- substrate-free HfO2 film with a thickness of 6 cation layers, cut parallel to the (001) plane of the polar Pca21 crystal, polar c axis, 1×2 supercell, 3 OH⁻ adsorbed on the positive surface and as many H⁺ on the negative surface per 52 Å² cell: r²SCAN+rVV10 (remark: not checked against measurements) ⟨dM–O⟩ for μ_2-O at the positive polar surface 1.99 Å, average Bader charge of O_2c on the P+ surface -1.27 e, ⟨dM–O⟩ for μ_3-O at the positive polar surface 2.06 Å, average Bader charge of O_3c on the P+ surface -1.29 e, ⟨dM–O⟩ for μ_4-O at the positive polar surface 2.20 Å, average Bader charge of O_4c on the P+ surface -1.35 e
- an isolated pair of neutral F and Mo atoms, lowest electronic state found, relative to the separate atoms: scalar-relativistic PBE0 (remark: not checked against measurements) interaction energy at a separation of 0.2 Å 7218.5 eV, interaction energy at a separation of 0.25 Å 4511.0 eV, interaction energy at a separation of 0.3 Å 2940.6 eV, interaction energy at a separation of 0.35 Å 1998.3 eV, interaction energy at a separation of 0.4 Å 1412.1 eV, interaction energy at a separation of 0.45 Å 1030.5 eV
- InGaZnO4 (amorphous), Zn atom (neighbours O at 1.90, 1.94, 2.10 and 2.17 Å; nearest metal Zn at 2.65 Å; 2.21 Å from the defect) at an O vacancy (charge +1; the missing O was bonded to 1 In, 1 Ga and 2 Zn; nearest metals Ga at 1.9 Å, Zn at 2.2 Å, Zn at 2.3 Å, In at 2.5 Å and Zn at 3.3 Å): r²SCAN (remark: not checked against measurements; a learned potential made the glass; it may ionize in a larger cell; the isotropic part lacks core polarization; this form is never the stable one in HSE06) a_iso(⁶⁷Zn) 17.4 MHz, smallest-magnitude ⁶⁷Zn A-tensor principal component 14.6 MHz, principal ⁶⁷Zn HFCC (middle in magnitude) 17.7 MHz, ⁶⁷Zn HFC tensor principal value of greatest magnitude 19.9 MHz
- F on O's site in amorphous Ga-Zn oxide (Ga:Zn = 5:1), at an O site originally bonded to Ga at 1.90 Å, Ga at 1.92 Å, Zn at 2.01 Å, Zn at 2.12 Å, Fermi level at the conduction band minimum, against ½F2 and ½O2: HSE06 (remark: a learned potential made the glass; not checked against measurements; one site in one model) energy required to form the defect in charge state +1 0.14 eV, energy required to form the defect in charge state -1 0.40 eV
- neutral Si–N hydrolysis of Si(OH)2F-NHSiH3 (Si3N4 cluster model) in water, extra explicit H2O: 3, medium: pure water, mechanism: associative: LC-ωPBE-D3(BJ)/SMD//B3LYP-D4 (remark: this method missed its lab check) G(TS4) − G(separated reactants) for Si-N cleavage at 25 °C 12.9 kJ/mol, G_rel of the product complex (25 °C, reference: infinitely separated reactants) -18.9 kJ/mol
- β-Si3N4(0001) surface bearing 6.0 OH and 6.0 NH per nm², with adsorbed H2, undissociated, 0.67 molecules/nm²: RPBE-D3//r²SCAN+rVV10 (remark: not checked against measurements; the surface is metastable, as it has a lower form) adsorption energy, defined as E(adsorbate/surface) − E(surface) − E(free adsorbate) -0.09 eV
- gas-phase dissociative ionization e⁻ + GeCl3(NHMe) → GeCl2(NHMe)⁺ + Cl + 2 e⁻: PBE0-D3(BJ)//ωB97X-D3(BJ) (remark: not checked against measurements) thermodynamic energy threshold E_thr at 0 K 11.28 eV
- ZrCl4 adsorbate on non-crystalline SiO2 with an areal density of 4.1 Si-CH3 groups per nm², coverage 0.69 per nm², reacted: split into ZrCl3 (on O) and Cl (on Si), 1 Zr-Cl bond opened: HSE06-D3//r²SCAN+rVV10 (remark: not checked against measurements; one small patch, and a learned potential made the glass; other products may be lower) energy of reactive adsorption from the gas phase, negative for exothermic adsorption -1.54 eV
- otherwise hydrogen-covered silicon (001)-(2×1) surface, reaction GeH3* + H* → GeH2* + H2(g) (elimination from an adsorbed fragment; the group's H leaves with the other site's H) at neighbouring atoms of two dimers in one row (Si-GeH3 and Si-H), lateral cell area of 2.36 nm²: transition-state theory on RPBE//r²SCAN+rVV10 (remark: not checked against measurements) log10 of the rate constant in s⁻¹ at 400 °C -6.7, log10 of the rate constant in s⁻¹ at 600 °C -2.2, log10 of the rate constant in s⁻¹ at 800 °C 0.7, log10 of the rate constant in s⁻¹ at 1000 °C 2.7
- amorphous Al2O3 with 7.2 OH per nm², Mo(CO)6 adsorbed on a full inhibitor layer of ethanethiol (bound by EtSH + OH* → C2H5S* + H2O; 4.5 per nm²), 1.11 nm² cell, gas at 10 Pa: transition-state theory on optB88-vdW//r²SCAN+rVV10 (remark: not checked against measurements; one patch of a glass that a learned potential made; the slab has a lower form; with estimated vibrations) log10(θ) at adsorption-desorption equilibrium for the intact molecule, 250 °C, reactions ignored -7.6
- e + RuO3F2 → F + RuO3F+ + 2e (dissociative ionization, gas phase): B2GP-PLYP-D3(BJ)//ωB97X-D3(BJ) (remark: not checked against measurements; the double hybrid and the other functionals disagree) thermodynamic energy threshold E_thr at 0 K 10.14 eV
- F⁻ formation from gaseous CHF2OCH3 by electron-induced ion-pair dissociation, leaving CH3OCHF⁺, parent molecule: difluoromethyl methyl ether: ωB97M-V//ωB97X-D3(BJ) (remark: not checked against measurements) thermodynamic energy threshold E_thr at 0 K 8.77 eV
- H_i near the a-Al2O3/bixbyite In2O3(001) interface, 4.9 Å from interface 2 in a-Al2O3, bonded to 1 O for q = +1 and to 2 Al for q = -1: HSE06 (remark: one site in one model; shallow levels aren't counted) charge state stable throughout the bixbyite In2O3 bandgap 1 e
- Si3Ge (P-4m2) with In on 0.694% of the Si sites (2.5×10²⁰ cm⁻³), ordered alloy, periodic array of neutral dopants, site beside 2 Si and 2 Ge, at the undoped r2SCAN lattice, site symmetry mm2, no spin-orbit coupling: r²SCAN (remark: the same calculation in HSE06 missed its lab check; another form is close in energy, and other methods may prefer it) optical effective mass of the valence-band holes 0.336 m_e, bare free-carrier plasmon energy 1.01 eV
- monoclinic O2Zr (space group P2_1/c), sulfur atom occupying an oxygen lattice site, charge +2, on the O site with 3 Zr at 2.05 to 2.16 Å, atom: S with 1 O at 1.70 Å and 4 Zr at 2.52 to 3.33 Å, part of the defect: HSE06 ΔSCF on r²SCAN geometries (remark: such values missed their lab check, which had only other elements) ΔEB(S 2p) relative to S_O (q = 0) 3.19 eV
- gaseous Bi(OH)3⁻, doublet, anion of: trihydroxobismuth: ωB97X-D3(BJ) distance from the Bi centre to the nearest ligand O atom 2.096 Å, maximum Bi–O distance (central atom to ligand) 2.316 Å, O-Bi-O bond angle (min.) 78 °, max. bond angle O-Bi-O 159 °